DFT results

| crystal | symmetry | case | method | remark | result |
|---|---|---|---|---|---|
| AgZn2InTe4 | #121 | Sn at the Zn position (SnZn) | r²SCAN, against HSE06's band edges | - | donor transition level below the conduction band minimum 0.75 eV; depth of the defect's deepest level from the nearer band edge 0.71 eV |
| Bi2O2S | #58 | Zr at the Bi position (ZrBi) | a hydrogen-like model (on r²SCAN's band mass) | a hydrogen-like estimate | donor transition level below the conduction band minimum 0.00 eV |
| ordered MgSe0.75S0.25 | #160 | As at an interstitial site (As(i)) | r²SCAN+rVV10, against HSE06's band edges | - | donor transition level below the conduction band minimum 2.26 eV; EA − EV 2.44 eV; depth of the defect's deepest level from the nearer band edge 1.43 eV |
| ZnAlAsSe | #160 | Pd at the Al position (PdAl) | r²SCAN, against HSE06's band edges | - | donor transition level below the conduction band minimum 1.81 eV; EA − EV 1.20 eV; depth of the defect's deepest level from the nearer band edge 1.20 eV |